Task: estimate the HSE06 result for Pb_Hf in HfTi4NbN6 [P4mm] (sublattice concentration 1/4).
Answer: ΔE_sub 6.8 eV

Q: What does rev-vdW-DF2 give for Ba3Nb2S7 [I4/mmm]?
A: The electronic density of states near the Fermi level (within about 0.4 eV) is 0.271 states/eV per atom.

Task: estimate the MACE-MPA-0 (machine-learned potential) result for a neutral Pt vacancy (next to 1 Ge, 4 Pt and 5 Si) in Pt7PdGe3Si5 [Pm] (32-atom cell, from the pure elements).
Answer: formation energy 1.8 eV

Task: estimate the r2SCAN+rVV10 result for Mo5WGe6Si6 [Amm2].
Answer: mean atomic volume 14 Å3/atom

Q: What does r2SCAN+rVV10 give for Mo6MnTe6 [C2/m] (remark: not the ground state)?
A: The electronic density of states near the Fermi level (within about 0.4 eV) is 0.181 states/eV per atom, the degree of spin polarisation around EF is -16.45 % and the largest local magnetic moment (spin contribution) is 4.423 Bohr magnetons.

Task: estimate the r2SCAN result for Cd4ZnSTe2Se2 [C2].
Answer: average distance d_avg from Te to the 4 nearest atoms 2.764 Å and average distance d_avg from Se to the 4 nearest atoms 2.627 Å

Q: What does optB88-vdW give for the (110) surface of HfZr2Cu [P4/mmm] (8.9 Å film)?
A: The work function is 4.0 eV.

Q: What does HISS give for LaIrRhAs2 [P4/nmm]?
A: The calculated energy band gap is 0.0 eV.